The (100) surface of Sc4Zr5 [I4/mmm] (9.5 Å film) was studied in DFT-PBEsol, where its density of states within about 0.2 eV of the Fermi energy equals 1.442 states/eV per atom.
The (10-10) surface of AuCu2Sn3 [P-3m1] (7.3 Å film) was studied in DFT-PBEsol, where its density of states within about 0.2 eV of the Fermi energy equals 0.553 states/eV per atom.